Simulation summary

CuAgS$_{2}$C$_{2}$O$_{6}$F$_{6}$ in R3; HSE06+D3(BJ) (remark: doubtful: the cell and its end members may not have kept one structure); mixing energy relative to AgSCO$_{3}$F$_{3}$ and CuSCO$_{3}$F$_{3}$ in the R$\bar{3}$ structure 2.268 meV atom⁻¹